Calculated properties

| Crystal | Space group | System | Method | Remark | Specific surface energy [J/m2] |
|---|---|---|---|---|---|
| NiSi | #59 | (010) slab, film 14.6 angstroms in thickness | r2SCAN+rVV10 | doubtful: it includes the strain energy of another functional's geometry | 2.05 |